Formula; Functional; Shortest distance across [Å]; Interface dipole [eV]
cubic NaF(100) covered by tetragonal Nb₅Si₃(100); r2SCAN+rVV10; 2.12; 2.30